InGeBi (Cm)
functional: BEEF-vdW
density of states within about 0.2 eV of the Fermi energy: 0.654 states/eV per atom
Fermi velocity averaged over the Fermi surface: 8.530 10⁵ m/s

Ga3BN2P2 (P3m1)
functional: AM05
density of states within about 0.2 eV of the Fermi energy: 0.057 states/eV per atom